First-principles data

Crystal & Space group & System & Method & Energy relative to the unstrained cell [meV/atom] & Mean in-plane stress, positive in tension [GPa] \\
\hline
Sn2SSe3 & P-3m1 & +0.5% (0001) biaxial strain & PBE+D3 & 0.454 & 0.561 \\